formula	symmetry	method	remark	energy of formation [eV per atom]
Cs2PbCl5Br	I4mm	r2SCAN	-	-1.6
Na2CuSbS4	I-42m	HSE06	doubtful: it includes the strain energy of another functional's geometry	-0.6
cadmium diphosphide	R3m	r²SCAN+rVV10	-	0.1
distrontium iridium tetroxide	I4/mmm	SevenNet-l3i5 (machine-learned potential)	-	-1.9